Interstitial niobium in NbSi2 (space group P6_222, No. 180) (Nb–Si dumbbell centred on a Si lattice site, axis close to ⟨2-12⟩) was studied in r2SCAN + dilute-defect thermodynamics with r2SCAN vibrations (remark: not checked against measurements), where its lg cd at thermal equilibrium, 400 °C, stoichiometric material, cd per lattice site equals -41.0, its lg cd at thermal equilibrium, 400 °C, +0.2 at.% Nb off stoichiometry, cd per lattice site equals -26.4 and its lg cd at thermal equilibrium, 400 °C, +0.2 at.% Si off stoichiometry, cd per lattice site equals -54.8.
Within BEEF-vdW on rescaled rev-vdW-DF2 geometries, P in place of one Co atom 0.7 Å below the Si-terminated CoSi2(111) surface (remark: the same calculation in rev-vdW-DF2 missed its lab check on pure metals; the thin clean slab is slightly more stable with its upper planes slid) is found to have an incorporation energy of P in place of Co (P supplied by gaseous PH3 minus 3/2 H2, removed atom added to the ferromagnetic Co crystal) of 0.67 eV and an E_segr from a like site at 3.8 Å depth to this site (negative if exothermic) of -0.74 eV.
Within unimolecular rate theory on CCSD(T)//PBE0-D3(BJ), gaseous Al(CH3CH(CH2)CH3)Cl2 (10 Pa in N2 carrier gas at 100 Pa) (remark: the same calculation in ωB97M-V missed its lab check on main-group rates) is found to have a decadic logarithm of the overall unimolecular decomposition rate by single-step reactions, in s⁻¹, at 100 °C of -5.6, a decadic logarithm of the overall unimolecular decomposition rate by single-step reactions, in s⁻¹, at 200 °C of -1.8, a decadic logarithm of the overall unimolecular decomposition rate by single-step reactions, in s⁻¹, at 300 °C of 0.7, a decadic logarithm of the overall unimolecular decomposition rate by single-step reactions, in s⁻¹, at 400 °C of 2.5 and a decomposition temperature at a total one-step unimolecular rate of 0.01 s⁻¹ of 195 °C.
An yttrium dopant on a gallium site in GaAs (charge state q = 0) was studied in DFT (r2SCAN), where its shortest Y–As distance around Y (×4) equals 2.72 Å and its k_stretch(Y–As) for the 4 nearest As atoms equals 7.3 eV/Å².
Within PBEsol ΔSCF on r2SCAN+rVV10 geometries, a surface F atom (bonded to 2 Al; 0.1 Å above the adsorbate-free surface's top heavy atom) beside intact adsorbed BCl3 on Al2O3 (amorphous, 7.2 surface F per nm²) (areal coverage of 0.90 per square nanometer) (remark: its lab check passed, but had no case like this; one small patch, and a learned potential made the glass; the surface is metastable, as it has a lower form; partly dissociated, with a bond stretched by over 18%; at best metastable, as a reacted form is lower; a bond of the surface opens) is found to have an EB(F 1s) (adsorbate-free surface E_vac = 0, calibrated to one experimental line) of 692.55 eV.
Within r2SCAN+rVV10, AlN:Mg,Si (25 and 25 cat%, respectively), layered hexagonal structure with the layers fixed flat (fully relaxed Al24Mg12Si12N48 supercell, one special quasi-random structure) is found to have a volume per cation of 19.67 Å³ and a c/a ratio of 1.259.
Within LAK on r2SCAN geometries, an O atom (bonded to 1 In and 2 Zn; 3.01 Å from the defect) at an O vacancy (charge 0; the missing O was bonded to 1 Ga and 2 Zn; nearest metals Zn at 1.5 Å, Ga at 1.7 Å, Zn at 1.9 Å, Zn at 3.2 Å and Zn at 3.5 Å) in melt-quenched amorphous InGaZnO4 (quench rate 3 K/ps) (remark: such values missed their lab check; a learned potential made the glass) is found to have a ¹⁷O QCC (C_Q) of -2.70 MHz.
Within PBEsol on r2SCAN geometries, Se on N's site at the inversion domain boundary of the type IDB* on (10-10) in AlN (space group P63mc) (charge +1) (remark: not checked against measurements) is found to have an E_seg at the site nearest the fault plane, negative for binding of 0.075 eV and a minimum segregation energy among sites near the fault, negative if attractive of -0.081 eV.
ScZn12 (space group I4/mmm, No. 139) (relaxed using the r2SCAN functional) was studied in DFT (PBEsol), where its specific Sharvin conductance, (001) plane equals 0.599 ×10¹⁵ S/m², its specific Sharvin conductance, (100) plane equals 0.400 ×10¹⁵ S/m², its specific Sharvin conductance, (110) plane equals 0.418 ×10¹⁵ S/m², its specific Sharvin conductance, (101) plane equals 0.557 ×10¹⁵ S/m² and its specific Sharvin conductance, (111) plane equals 0.531 ×10¹⁵ S/m².
A tantalum dopant on an aluminum site in YAG (Y3Al5O12) (space group Ia-3d, No. 230) (16a site, CN = 6 (O), d_avg = 1.92 Å) was studied in hybrid DFT (HSE06) (remark: spin-orbit coupling matters here, and is left out; less sure for a partly filled d or f shell; the host's gap may be too narrow), where its E(2+/+) - E_VBM equals 4.63 eV, its E_CBM - E(2+/+) equals 1.66 eV, its E(+/0) - E_VBM equals 5.54 eV, its E_CBM - E(+/0) equals 0.76 eV, its E(0/−) - E_VBM equals 5.83 eV and its E_CBM - E(0/−) equals 0.46 eV.
The reaction BuSH → SBu* + H* (by S-H scission; BuSH = butanethiol) on amorphous HfO2 with 6.7 OH per 100 Å² of surface (in-plane cell area 1.19 nm²) was studied in r2SCAN+rVV10 (remark: not checked against measurements; one patch of a glass that a learned potential made; the product is barely a minimum), where its energy of the adsorbed products relative to the separated reactants equals -0.85 eV.
Within r2SCAN+rVV10, a vacuum-separated Hf0.5Zr0.5O2 (101) slab containing 5 cation planes and constructed from the non-centrosymmetric orthorhombic structure (space group Pca2_1) ([001] polar axis, Hf and Zr on alternating atomic planes, pristine surfaces) (remark: not checked against measurements; it may have no barrier to the lower form; only metastable; the k-mesh can miss a band edge) is found to have an ionisation energy of the positively polarised face of 5.61 eV, an ionization energy of the negative polar surface of 6.63 eV, a P+ surface electron affinity of 1.86 eV, a depth of the conduction band minimum below the vacuum level of the negative polar face of 2.88 eV and a calculated band gap (counting any surface states) of 3.75 eV.
Co(PF3)2* → Co(PF3)* + PF3* on Al/Co-terminated CoAl(110) was studied in r2SCAN+rVV10//rev-vdW-DF2 (remark: this method puts whole depositions too far uphill; the energy of spin polarization is rev-vdW-DF2's; the slab's lower magnetic state isn't used), where its ΔrE for separately adsorbed species equals -0.58 eV.
the electron-impact fragmentation of SiFCl2 gas into the cation SiCl2⁺ and the atomic anion F⁻ was studied in ωB97M-V//ωB97X-D3(BJ) (remark: not checked against measurements), where its 0 K thermochemical threshold energy equals 10.76 eV.
the gas-phase reaction AlMe2Et → AlMe2 + Et was studied in a collision-limit estimate on r2SCAN-D4//PBE0-D3(BJ) (remark: not checked against measurements), where its log10 of an upper bound on the high-pressure rate constant in s⁻¹ at 200 °C equals -13.6, its log10 of an upper bound on the high-pressure rate constant in s⁻¹ at 300 °C equals -8.0 and its log10 of an upper bound on the high-pressure rate constant in s⁻¹ at 400 °C equals -4.1.
Within B3LYP-D4/C-PCM, the third transition state in the aqueous cleavage of the Ge-Si bond of Ge(SiH3)(OH)2-SiH3 (a cluster model of SiGe) by OH⁻ with N(CH3)4⁺ (3 further explicit waters, etchant at 1 mol/L, its parts already together, associative path; at this point: H transfer) is found to have a Ge–Si distance to the leaving group of 4.125 Å and an absolute value of the imaginary frequency of 1141 1/cm.
Within r2SCAN-D4//ωB97X-D3(BJ), the gas-phase dissociative electron attachment e⁻ + InCl2(dmp) → InCl(dmp)⁻ + Cl (dmp: 3-dimethylaminopropyl) (remark: not checked against measurements) is found to have a 0 K thermochemical threshold energy of 2.58 eV.
Within hybrid DFT (HSE06), an As dangling bond (backed by three Ga) near the interface of HfO2 on GaAs(110) (1.2 Å into the GaAs from interface 2, the lower (110) face of GaAs against HfO2, total charge +1, reaction: among the atoms of As-H + H on an anion, a step that breaks As-H and O-H and forms As-H and As-H) (remark: one path at one site in one model; a more direct path may be much lower; not checked against measurements) is found to have a transition state energy (ETS) with respect to the isolated neutral DB, gaseous H2 and a hole at the GaAs valence band edge of 0.93 eV.
Within ωB97X-D3(BJ), the gas-phase reaction C6H5NH2 + cyclo[OSiH2OSiH2] → C6H5NHSiH2OSiH2OH (second reactant: a molecular model of a siloxane ring of two Si; surface modeled: silica) is found to have a Δ‡S at 298 K and 1 bar (singlet PES, referenced to separated reactants) of -169.2 J/(mol K) and a ΔZPVE from the separated reactants to the singlet TS of 5.8 kJ/mol.
AlMe2Cl adsorbed on α-cristobalite SiO2(101) with 4.9 OCH3 per nm² (coverage 0.61 per nm², intact) was studied in ωB97M-V//r2SCAN+rVV10 (remark: not checked against measurements; distant slab atoms move, so it may depend on the cell's size; counts from the monomer, though the vapour can be largely dimers; at best metastable, as a reacted form is lower in r2SCAN+rVV10), where its adsorption energy, defined as E(adsorbate/surface) − E(surface) − E(free adsorbate) equals -1.27 eV.
Within ωB97M-V/SMD//B3LYP-D4, the third transition state in the aqueous cleavage of the Si-O bond of Si(OH)3-OAl(OH)2(H2O) (a cluster model of a silicate of Al) by acid hydrolysis with H3O⁺ (3 further explicit waters, etchant at 1 mol/L, associative path; at this point: Si-O breaks) is found to have a WBI of the Si–O bond to the leaving group of 0.19, an intrinsic atomic orbital partial charge on the central silicon atom of 1.93 e and an intrinsic atomic orbital (IAO) charge of the departing oxygen of -0.91 e.
A Zn atom (bonded to 4 O and 1 H; to 4 O without the defect; 1.80 Å from the defect) at interstitial H (charge -1; as H on metal; nearest metals Zn at 1.7 Å, Zn at 1.8 Å, Zn at 2.7 Å, Zn at 3.1 Å and Zn at 3.2 Å) in non-crystalline In–Ga–Zn oxide with [In]:[Ga]:[Zn] = 5:1:6 was studied in DFT (r2SCAN) (remark: such values missed their lab check; a learned potential made the glass; usually not the lowest form at this charge), where its C_Q(⁶⁷Zn) equals 12.8 MHz and its electric-field-gradient (EFG) asymmetry η equals 0.54.
A pair made of a silicon dopant on a boron site and hydrogen at an interstitial site in cubic BN (lowest-energy configuration for each charge state) was studied in hybrid DFT (HSE06) (remark: the pair may not be bound; not checked against measurements), where its formation energy relative to the unstrained crystal at -1.5% hydrostatic volume strain, charge +2, Fermi energy at the valence band edge equals 440 meV, its formation energy relative to the unstrained crystal at +1.5% hydrostatic volume strain, charge +2, Fermi energy at the valence band edge equals -431 meV, its change in defect formation energy at -2% biaxial strain in the (001) plane, most favorable orientation, charge state +2, Fermi level at the VBM equals 1056 meV, its change in defect formation energy at +2% biaxial strain in the (001) plane, most favorable orientation, charge state +2, Fermi level at the VBM equals -583 meV, its ΔE_form (-1% strain, uniaxial stress ∥ [110], q = +2, EF at VBM, most stable orientation) equals 271 meV and its ΔE_form (+1% strain, uniaxial stress ∥ [110], q = +2, EF at VBM, most stable orientation) equals -222 meV.
The reaction SiH3Cl(g) → SiH2Cl* + H* (dissociative adsorption) at neighbouring atoms of two dimers in one row (bare Ge and bare Ge) on clean Si(001) 2×1 (in-plane supercell area 2.36 nm²) was studied in RPBE//r2SCAN+rVV10 (remark: not checked against measurements), where its adsorption energy before reaction, E(adsorbed) − E(separated) equals 0.23 eV.